compound & case & functional & average nearest-neighbor distance [Å] & film thickness (nucleus to nucleus) [Å] & minimum interatomic distance [Å] \\
\hline
ilmenite LiNbO3 (0001) surface & 4.7 Å film & PBEsol & 1.896 & 3.100 & 1.889 \\